We ran HSE06 + one-dimensional multiphonon theory on interstitial B in alpha-quartz SiO2 [P3221] (net spin 1 μB at charge +2 and 0 μB at charge +1, in a metastable form at charge +1) (remark: one charge is never the lowest (negative U); one vibration describes it poorly; the repulsion is overstated; such values missed their lab check badly, and real capture can be far faster) and found that its direct non-radiative multiphonon capture cross-section for holes at 300 K, defect initially in charge state +1 is 1e-24 cm², its direct non-radiative multiphonon capture cross-section for holes at 450 K, defect initially in charge state +1 is 2.3e-23 cm² and its hole trapping coefficient at 300 K via direct multiphonon emission, trap charge state +1 prior to capture is 5.8e-18 cm³/s.

When hydrogen at an interstitial site in theta-aluminium oxide (total spin moment of 1 μB in the 0 charge state and 0 μB in the -1 charge state) is calculated with HSE06 + one-dimensional multiphonon theory (remark: one charge is never the lowest (negative U); from an extrapolated curve; such values missed their lab check badly, and real capture can be far faster), the electron-capture cross section of the 0 charge state at 300 K, direct multiphonon process is 2.8e-14 cm², the electron-capture cross section of the 0 charge state at 150 K, direct multiphonon process is 3.9e-14 cm², the electron-capture cross section of the 0 charge state at 450 K, direct multiphonon process is 2.3e-14 cm², the electron capture coefficient C_n at 300 K by direct multiphonon capture, initial charge state 0 is 5.2e-07 cm³/s and the thermal activation energy of σ_n near 300 K, electron capture at q = 0 is -0.01 eV.

We ran r²SCAN + one-dimensional multiphonon theory with HSE06 coupling on a copper atom occupying a zinc lattice site in zinc monoxide (ZnO) (total spin moment of 2 μB in the +1 charge state and 1 μB in the 0 charge state) (remark: from an extrapolated curve; other routes probably dominate; such values missed their lab check badly, and real capture can be far faster) and found that its electron-capture cross section of the +1 charge state at 300 K, direct multiphonon process is 1.2e-19 cm².

We ran DD-r²SCAN + one-dimensional multiphonon theory with HSE06 coupling on a defect pair of a silicon atom occupying a gallium lattice site and zinc on the gallium site in indium gallium zinc oxide (InGaZnO4) [P2/m] (ordered cations, spin moment of 1 μB in the +1 charge state and 0 μB in the 0 charge state) (remark: the carrier changes its orbital on the way; other routes probably dominate; such values missed their lab check badly, and real capture can be far faster) and found that its electron-capture cross section of the +1 charge state at 300 K, direct multiphonon process is 1.8e-23 cm².

When platinum at an interstitial site in gallium monoarsenide (GaAs) (total spin moment of 1 μB in the +1 charge state and 0 μB in the 0 charge state) is calculated with r²SCAN + one-dimensional multiphonon theory with HSE06 coupling (remark: from an extrapolated curve; near or past the s-wave limit, so it only shows fast capture; such values missed their lab check badly, and real capture can be far faster), the direct non-radiative multiphonon capture cross-section for holes at 300 K, defect initially in charge state 0 is 2.2e-13 cm².

When an aluminum atom occupying a titanium lattice site in anatase (titanium(IV) oxide) (total spin moment of 2 μB in the +1 charge state and 1 μB in the 0 charge state) is calculated with HISS + one-dimensional multiphonon theory with HSE06 coupling (remark: the same atoms are lower as another defect; the carrier changes its orbital on the way; the host also self-traps holes; from an extrapolated curve; such values missed their lab check badly, and real capture can be far faster), the direct non-radiative multiphonon capture cross-section for holes at 300 K, defect initially in charge state 0 is 1.1e-14 cm².

We ran r²SCAN + one-dimensional multiphonon theory with HSE06 coupling on Te on O's site in bixbyite In2O3 [Ia-3] (net spin 1 μB at charge +3 and 0 μB at charge +2, in a metastable form at charge +3) (remark: it has rearranged away from the named sites; one charge is never the lowest (negative U); other routes probably dominate; such values missed their lab check badly, and real capture can be far faster) and found that its electron-capture cross section of the +3 charge state at 300 K, direct multiphonon process is 6.7e-16 cm².

We ran HSE06 + one-dimensional multiphonon theory on B on C's site next to Mg on Si's site in 4H-SiC [P63mc] (on the hexagonal site of Si and the quasi-cubic site of C, net spin 2 μB at charge +1 and 1 μB at charge 0, in a metastable form at charge +1) (remark: one charge is never the lowest (negative U); such values missed their lab check badly, and real capture can be far faster) and found that its direct non-radiative multiphonon capture cross-section for holes at 300 K, defect initially in charge state 0 is 5.6e-15 cm², its direct non-radiative multiphonon capture cross-section for holes at 150 K, defect initially in charge state 0 is 8.2e-15 cm², its direct non-radiative multiphonon capture cross-section for holes at 450 K, defect initially in charge state 0 is 4.3e-15 cm², its hole trapping coefficient at 300 K via direct multiphonon emission, trap charge state 0 prior to capture is 5.1e-08 cm³/s and its activation energy of the hole capture cross section near 300 K for charge state 0 is -0.02 eV.

We ran HSE06 + one-dimensional multiphonon theory on a manganese atom occupying a boron lattice site in cubic boron monoarsenide [F-43m] (total spin moment of 4 μB in the 0 charge state and 5 μB in the -1 charge state) (remark: from an extrapolated curve; other routes probably dominate; such values missed their lab check badly, and real capture can be far faster) and found that its direct non-radiative multiphonon capture cross-section for holes at 300 K, defect initially in charge state -1 is 1.4e-18 cm², its direct non-radiative multiphonon capture cross-section for holes at 150 K, defect initially in charge state -1 is 2.9e-20 cm², its direct non-radiative multiphonon capture cross-section for holes at 450 K, defect initially in charge state -1 is 1.8e-17 cm², its hole trapping coefficient at 300 K via direct multiphonon emission, trap charge state -1 prior to capture is 2.4e-11 cm³/s and its activation energy of the hole capture cross section near 300 K for charge state -1 is 0.16 eV.

When Ge on Si's site next to Zn on Si's site in diamond cubic Si [Fd-3m] (net spin 2 μB at charge 0 and 1 μB at charge -1) is calculated with HISS + one-dimensional multiphonon theory with HSE06 coupling (remark: the spin is unsure; from an extrapolated curve; such values missed their lab check badly, and real capture can be far faster), the direct non-radiative multiphonon capture cross-section for holes at 300 K, defect initially in charge state -1 is 5.2e-15 cm².

We ran DD-r²SCAN + one-dimensional multiphonon theory with HSE06 coupling on an oxygen atom occupying an antimony lattice site in gallium(III) antimonide (GaSb) (total spin moment of 0 μB in the +1 charge state and 1 μB in the 0 charge state) (remark: one charge is never the lowest (negative U); from an extrapolated curve; such values missed their lab check badly, and real capture can be far faster) and found that its direct non-radiative multiphonon capture cross-section for holes at 300 K, defect initially in charge state 0 is 4.2e-15 cm².

We ran HSE06 + one-dimensional multiphonon theory on a silicon atom occupying an yttrium lattice site in C-type yttrium(III) oxide (6-coordinate Y site, mean Y–O bond length 2.28 Å, spin-only moments 0 μB (charge -1) and 1 μB (charge -2), charge -1 in a higher-lying local minimum) (remark: it has rearranged away from the named sites; other routes probably dominate; such values missed their lab check badly, and real capture can be far faster) and found that its electron-capture cross section of the -1 charge state at 300 K, direct multiphonon process is 5.8e-19 cm², its electron-capture cross section of the -1 charge state at 150 K, direct multiphonon process is 1.9e-19 cm², its electron-capture cross section of the -1 charge state at 450 K, direct multiphonon process is 8.8e-19 cm², its electron capture coefficient C_n at 300 K by direct multiphonon capture, initial charge state -1 is 9.4e-12 cm³/s and its thermal activation energy of σ_n near 300 K, electron capture at q = -1 is 0.03 eV.

We ran HSE06 + one-dimensional multiphonon theory on a defect pair of a sulfur atom occupying an oxygen lattice site and a vacant oxygen site in monoclinic hafnium dioxide [P2_1/c] (O sites with 3 Hf ligands, mean bond length 2.08 Å, and 3 Hf ligands, mean bond length 2.08 Å, net spin moment 0 μB when the charge is 0 and 1 μB when it is -1, metastable geometry at charge 0) (remark: one charge is never the lowest (negative U); such values missed their lab check badly, and real capture can be far faster) and found that its electron-capture cross section of the 0 charge state at 300 K, direct multiphonon process is 5.4e-15 cm², its electron-capture cross section of the 0 charge state at 150 K, direct multiphonon process is 5e-15 cm², its electron-capture cross section of the 0 charge state at 450 K, direct multiphonon process is 5.7e-15 cm², its electron capture coefficient C_n at 300 K by direct multiphonon capture, initial charge state 0 is 5.1e-08 cm³/s and its thermal activation energy of σ_n near 300 K, electron capture at q = 0 is 0.00 eV.

When a defect pair of a boron atom occupying a silicon lattice site and a carbon atom occupying a nitrogen lattice site in beta-trisilicon tetranitride (3-coordinate N site, mean N–Si bond length 1.74 Å, spin-only moments 1 μB (charge -1) and 0 μB (charge -2), charge -1 in a higher-lying local minimum) is calculated with r²SCAN + one-dimensional multiphonon theory with HSE06 coupling (remark: the pair isn't bound at some charges; from an extrapolated curve; other routes probably dominate; such values missed their lab check badly, and real capture can be far faster), the direct non-radiative multiphonon capture cross-section for holes at 300 K, defect initially in charge state -2 is 4.8e-19 cm².

We ran HSE06 + one-dimensional multiphonon theory on a defect pair of an arsenic atom occupying a nitrogen lattice site and an arsenic atom occupying a nitrogen lattice site in gallium mononitride (GaN) (total spin moment of 1 μB in the +1 charge state and 0 μB in the 0 charge state) (remark: other routes probably dominate; such values missed their lab check badly, and real capture can be far faster) and found that its electron-capture cross section of the +1 charge state at 300 K, direct multiphonon process is 3.6e-23 cm², its electron-capture cross section of the +1 charge state at 150 K, direct multiphonon process is 2.4e-24 cm², its electron-capture cross section of the +1 charge state at 450 K, direct multiphonon process is 3.7e-22 cm², its electron capture coefficient C_n at 300 K by direct multiphonon capture, initial charge state +1 is 9.3e-16 cm³/s and its thermal activation energy of σ_n near 300 K, electron capture at q = +1 is 0.14 eV.

When Ge on Hf's site in HfSiO4 [I41/amd] (net spin 1 μB at charge +1 and 0 μB at charge 0) is calculated with r²SCAN + one-dimensional multiphonon theory with HSE06 coupling (remark: one charge would lose its carrier to a band; from an extrapolated curve; other routes probably dominate; such values missed their lab check badly, and real capture can be far faster), the direct non-radiative multiphonon capture cross-section for holes at 300 K, defect initially in charge state 0 is 7.8e-21 cm².

When a defect pair of a tungsten atom occupying a hafnium lattice site and hydrogen at an interstitial site in hafnium zirconate (HfZrO4) [Pc] (total spin moment of 1 μB in the -2 charge state and 0 μB in the -3 charge state, with a metastable structure in the -2 charge state) is calculated with r²SCAN + one-dimensional multiphonon theory with HSE06 coupling (remark: such values missed their lab check badly, and real capture can be far faster), the electron-capture cross section of the -2 charge state at 300 K, direct multiphonon process is 1.2e-18 cm².

We ran HSE06 + one-dimensional multiphonon theory on a defect pair of a zinc atom occupying an aluminum lattice site and a vacant nitrogen site in aluminium nitride (AlN) (total spin moment of 0 μB in the +2 charge state and 1 μB in the +1 charge state) (remark: such values missed their lab check badly, and real capture can be far faster) and found that its direct non-radiative multiphonon capture cross-section for holes at 300 K, defect initially in charge state +1 is 1.7e-18 cm², its direct non-radiative multiphonon capture cross-section for holes at 150 K, defect initially in charge state +1 is 2e-19 cm², its direct non-radiative multiphonon capture cross-section for holes at 450 K, defect initially in charge state +1 is 4.4e-18 cm², its hole trapping coefficient at 300 K via direct multiphonon emission, trap charge state +1 prior to capture is 1.6e-11 cm³/s and its activation energy of the hole capture cross section near 300 K for charge state +1 is 0.07 eV.

We ran HSE06 + one-dimensional multiphonon theory on a defect pair of a vacant germanium site and oxygen at an interstitial site in zinc-blende SiGe (ordered alloy, total magnetic moment 1 μB for q = -1 and 0 μB for q = -2) (remark: the same atoms are lower as another defect; such values missed their lab check badly, and real capture can be far faster) and found that its electron-capture cross section of the -1 charge state at 300 K, direct multiphonon process is 1.7e-16 cm², its electron-capture cross section of the -1 charge state at 150 K, direct multiphonon process is 4.8e-17 cm², its electron-capture cross section of the -1 charge state at 450 K, direct multiphonon process is 2.5e-16 cm², its electron capture coefficient C_n at 300 K by direct multiphonon capture, initial charge state -1 is 3.4e-09 cm³/s and its thermal activation energy of σ_n near 300 K, electron capture at q = -1 is 0.03 eV.

We ran r²SCAN + one-dimensional multiphonon theory with HSE06 coupling on a vanadium atom occupying a silicon lattice site in sinoite (disilicon dinitride oxide) (total spin moment of 0 μB in the +1 charge state and 1 μB in the 0 charge state) (remark: depends on where the coupling is taken; such values missed their lab check badly, and real capture can be far faster) and found that its direct non-radiative multiphonon capture cross-section for holes at 300 K, defect initially in charge state 0 is 2.5e-19 cm².

We ran HISS + one-dimensional multiphonon theory with HSE06 coupling on a rhodium atom occupying a magnesium lattice site in magnesium monoxide (MgO) (total spin moment of 0 μB in the +1 charge state and 1 μB in the 0 charge state) (remark: from an extrapolated curve; other routes probably dominate; depends on where the coupling is taken; such values missed their lab check badly, and real capture can be far faster) and found that its electron-capture cross section of the +1 charge state at 300 K, direct multiphonon process is 2.4e-17 cm².

When a defect pair of a lithium atom occupying a gallium lattice site and a vacant oxygen site in β-gallia [C2/m] (O site: 3-fold Ga coordination, mean distance 1.91 Å, Ga site: 6-fold O coordination, mean distance 2.00 Å, net moment 1 μB (q = -1) and 0 μB (q = -2), metastable geometry for q = -2) is calculated with r²SCAN + one-dimensional multiphonon theory with HSE06 coupling (remark: one charge is never the lowest (negative U); such values missed their lab check badly, and real capture can be far faster), the electron-capture cross section of the -1 charge state at 300 K, direct multiphonon process is 6.6e-18 cm².

We ran HSE06 + one-dimensional multiphonon theory on Au on Zr's site in monoclinic ZrO2 [P21/c] (net spin 0 μB at charge -1 and 1 μB at charge -2) (remark: depends on where the coupling is taken; such values missed their lab check badly, and real capture can be far faster) and found that its electron-capture cross section of the -1 charge state at 300 K, direct multiphonon process is 7.2e-19 cm², its electron-capture cross section of the -1 charge state at 150 K, direct multiphonon process is 1.4e-19 cm², its electron-capture cross section of the -1 charge state at 450 K, direct multiphonon process is 1.8e-18 cm², its electron capture coefficient C_n at 300 K by direct multiphonon capture, initial charge state -1 is 4.8e-12 cm³/s and its thermal activation energy of σ_n near 300 K, electron capture at q = -1 is 0.06 eV.

We ran HSE06 + one-dimensional multiphonon theory on a rhenium atom occupying a cadmium lattice site in cadmium(II) telluride (CdTe) (total spin moment of 0 μB in the +1 charge state and 1 μB in the 0 charge state, with a metastable structure in the 0 charge state) (remark: a lower electronic state was found; other routes probably dominate; such values missed their lab check badly, and real capture can be far faster) and found that its electron-capture cross section of the +1 charge state at 300 K, direct multiphonon process is 3.7e-16 cm², its electron-capture cross section of the +1 charge state at 150 K, direct multiphonon process is 9.6e-16 cm², its electron-capture cross section of the +1 charge state at 450 K, direct multiphonon process is 2.1e-16 cm², its electron capture coefficient C_n at 300 K by direct multiphonon capture, initial charge state +1 is 1.4e-08 cm³/s and its thermal activation energy of σ_n near 300 K, electron capture at q = +1 is -0.04 eV.

When an osmium atom occupying a tin lattice site in cassiterite (tin(IV) oxide) (total spin moment of 2 μB in the +2 charge state and 3 μB in the +1 charge state, with a metastable structure in the +2 charge state) is calculated with DD-r²SCAN + one-dimensional multiphonon theory with HSE06 coupling (remark: from an extrapolated curve; other routes probably dominate; such values missed their lab check badly, and real capture can be far faster), the direct non-radiative multiphonon capture cross-section for holes at 300 K, defect initially in charge state +1 is 2.5e-20 cm².

We ran HSE06 + one-dimensional multiphonon theory on Ru on Ge's site in rutile GeO2 [P42/mnm] (net spin 3 μB at charge +1 and 2 μB at charge 0) (remark: other routes probably dominate; such values missed their lab check badly, and real capture can be far faster) and found that its direct non-radiative multiphonon capture cross-section for holes at 300 K, defect initially in charge state 0 is 1.7e-22 cm², its direct non-radiative multiphonon capture cross-section for holes at 150 K, defect initially in charge state 0 is 2.4e-22 cm², its direct non-radiative multiphonon capture cross-section for holes at 450 K, defect initially in charge state 0 is 1.4e-22 cm², its hole trapping coefficient at 300 K via direct multiphonon emission, trap charge state 0 prior to capture is 1.7e-15 cm³/s and its activation energy of the hole capture cross section near 300 K for charge state 0 is -0.01 eV.

We ran HSE06 + one-dimensional multiphonon theory on a chlorine atom occupying a sulfur lattice site in 2H-tungsten(IV) sulfide (total spin moment of 0 μB in the +1 charge state and 1 μB in the 0 charge state) (remark: from an extrapolated curve; such values missed their lab check badly, and real capture can be far faster) and found that its electron-capture cross section of the +1 charge state at 300 K, direct multiphonon process is 2.2e-14 cm², its electron-capture cross section of the +1 charge state at 150 K, direct multiphonon process is 1.7e-14 cm², its electron-capture cross section of the +1 charge state at 450 K, direct multiphonon process is 2.8e-14 cm², its electron capture coefficient C_n at 300 K by direct multiphonon capture, initial charge state +1 is 3.7e-07 cm³/s and its thermal activation energy of σ_n near 300 K, electron capture at q = +1 is 0.02 eV.